First-principles data

According to r²SCAN, MoTa (Imma) has a density of 13.77 g/cm³, an energy above competing phases of 13 meV/atom, a cohesive energy of 6.98 eV/atom and a states at Fermi level of 0.55 per eV per atom.